First-principles data

non-crystalline InGaZnO₄, O atom (bonded to 2 Ga and 1 Zn; 3.70 Å from the defect) at interstitial H (charge +1; as a hydroxyl; nearest metals In at 2.4 Å, Zn at 2.5 Å, Zn at 2.6 Å, In at 2.6 Å and Ga at 2.7 Å) | r²SCAN (remark: such values missed their lab check; a learned potential made the glass) | ¹⁷O QCC (C_Q): 4.11 MHz | ηQ: 0.51